Computed values

Crystal; Symmetry; Case; Theory; Remark; Result
Si at the coincidence-site interface formed by Ir(111) and wurtzite-type AlN(0001̄) with N termination; -; most stable site, one solute atom per 0.77 nm², matched at 4:3 surface cells, rotated by 30°, AlN strained by 1% and 1%; DFT-r2SCAN; an idealized interface, with no sites tried inside the AlN; "smallest Si-N spacing around the Si solute 1.83 Å; smallest Si-Ir spacing around the Si solute 2.41 Å; Bader charge of the silicon solute 1.50 e; Si solute Voronoi volume 15.1 Å³"
TiSi; Pnma; Pd on Si's site, rich limits set by the pure elements or spontaneous vacancies, ignoring other compounds; PBEsol on r2SCAN geometries; not checked against measurements; "dissolution energy of Pd from bulk Pd (Ti-rich) -0.42 eV; dissolution energy of Pd from bulk Pd (Si-rich) 1.29 eV"
otherwise bare InN(101̄0); -; "reaction In(CH3)2* + H* → InCH3* + CH4(g) (elimination from an adsorbed fragment; the group's CH3 leaves with the other site's H) at two bonded surface atoms (In-H and N-In(CH3)2), 1.61 nm² cell"; HSE06-D3(BJ)//r2SCAN+rVV10; "not checked against measurements; a lower path may exist; the surface rearranged as it relaxed"; "Ea (relative to the path's starting point) 1.80 eV; Ea,rev (from adsorbed products) 1.93 eV"
B1 MgO; -; gold substituting for magnesium (Au_Mg), charge -1, atom: O with 5 Mg at 1.93 to 2.11 Å and 1 Au at 2.35 Å, 2.3 Å from the defect; HSE06 ΔSCF on r2SCAN geometries; such values missed their lab check; O 1s core-level shift relative to the perfect crystal -1.06 eV